[DFT-r2SCAN] antimony at the Σ5 (210)[001] symmetric tilt grain boundary in fcc copper, Cu-site substitution at the site of greatest compression, GB area per solute 0.86 nm² (remark: this method missed its lab check): segregation energy from a substitutional site in bulk Cu (negative if bound) = 0.02 eV